Simulation summary

At the r2SCAN level, the (112̄0) surface plane of Nb₄SnC₂S [P6̄m2] (8.1 Å slab) shows a mean distance to the nearest neighbour of 2.284 Å, a distance between the film's outermost nuclei of 7.154 Å and a shortest distance between two atoms of 2.064 Å.

At the HSE06 level, the (110) surface plane of BeZnTe₂ [I4̄2d] (4.1 Å slab) shows a mean distance to the nearest neighbour of 2.413 Å, a distance between the film's outermost nuclei of 2.768 Å and a shortest distance between two atoms of 2.348 Å.

At the r2SCAN level, the (101) surface plane of gamma-CuTi-type TiAg (8.1 Å slab) shows a mean distance to the nearest neighbour of 2.800 Å, a distance between the film's outermost nuclei of 7.496 Å and a shortest distance between two atoms of 2.713 Å.

At the HSE06 level, the (100) surface of SrIn2I4 [C2/m] (12.2 Å film) shows a mean distance to the nearest neighbour of 3.258 Å, a distance between the film's outermost nuclei of 10.62 Å and a shortest distance between two atoms of 3.242 Å.

According to HSE06, the (010) surface of TlMnCl3 [Pnma] (3.8 Å film) has a mean distance to the nearest neighbour of 2.491 Å, a distance between the film's outermost nuclei of 2.884 Å and a shortest distance between two atoms of 2.336 Å.

At the r2SCAN level, the (110) surface plane of Mo₅Ag [C2/m] (7.7 Å slab) shows a mean distance to the nearest neighbour of 2.498 Å, a distance between the film's outermost nuclei of 6.051 Å and a shortest distance between two atoms of 2.422 Å.

At the PBEsol level, a (100) slab of La₂NBi (approx. thickness 7 Å, Y instead of the outermost La) shows a mean distance to the nearest neighbour of 2.525 Å, a height between the outermost atoms of 4.685 Å and a distance from a replaced site to the nearest atom of the rest of the film of 2.299 Å.

At the r2SCAN level, the (10-10) surface of La6AlSb2 [P-62m] (14.7 Å film) shows a mean distance to the nearest neighbour of 3.214 Å, a distance between the film's outermost nuclei of 13.05 Å and a shortest distance between two atoms of 3.119 Å.

According to HSE06, the (100) surface of Zn2Ge3O8 [C2/m] (9.6 Å film) has a mean distance to the nearest neighbour of 1.875 Å, a distance between the film's outermost nuclei of 7.667 Å and a shortest distance between two atoms of 1.849 Å.

According to HSE06, the (001) surface plane of trirutile-type MgBi₂O₆ (4.9 Å slab) has a mean distance to the nearest neighbour of 1.965 Å, a distance between the film's outermost nuclei of 3.755 Å and a shortest distance between two atoms of 1.936 Å.

According to HSE06, the (112̄0) surface plane of BaMnWO₆ [P312] (7.6 Å slab) has a mean distance to the nearest neighbour of 1.892 Å, a distance between the film's outermost nuclei of 7.264 Å and a shortest distance between two atoms of 1.669 Å.

According to r2SCAN, the (010) surface plane of Ta₁₀Nb₃ [P1̄] (16.2 Å slab) has a mean distance to the nearest neighbour of 2.760 Å, a distance between the film's outermost nuclei of 15.25 Å and a shortest distance between two atoms of 2.557 Å.